Computed values

We ran DFT-r2SCAN on Pd5AuSe8 [F-43m] and found that its perceptual lightness L* is 78, its a* (CIELAB colour) is 3, its CIELAB b* is -1 and its chroma in the CIE L*a*b* colour space is 3.
We ran DFT-r2SCAN on YMgGaS4 [Imma] and found that its enthalpy of formation is -1.57 eV atom⁻¹.